double perovskite strontium aluminum niobate, point defect Mo_{Al}, substitution level 1/4 by r2SCAN meta-GGA => substitution energy 4.3 eV